Calculations on a single W adatom on Cu(111) with 0.25 ML Sb substituted into the top layer with transition-state theory on r2SCAN+rVV10 (remark: not checked against measurements; the adatom is metastable, as it's lower once it enters or rearranges the surface; functionals disagree on its spin; the added element's arrangement is assumed; the prefactor is assumed, and may be tenfold off) yield a rate per path of exchange with a surface atom (25 °C) of 1.8 s⁻¹, a rate per path of exchange with a surface atom (100 °C) of 550 s⁻¹, a rate per path of exchange with a surface atom (250 °C) of 370000 s⁻¹ and a rate per path of exchange with a surface atom (400 °C) of 1.4e+07 s⁻¹.